Simulation summary

When MgNiAl (Imma) is calculated with r²SCAN, the λ at the reflectance dip is 440 nm and the dip reflectance is 52 %.